| crystal | case | theory | remark | core-level shift (CLS) of Zn 2p from its mean binding energy at interior sites of the amorphous InGaZnO₄ [eV] |
|---|---|---|---|---|
| amorphous SiO₂/amorphous InGaZnO₄ heterostructure | Zn atom (bonded to 5 O at 1.99 to 2.18 Å; 2.0 Å into the amorphous InGaZnO4 from the interface) in a stack | HSE06 ΔSCF | atoms' shifts narrowly missed their lab check; one small model of the interface | 0.34 |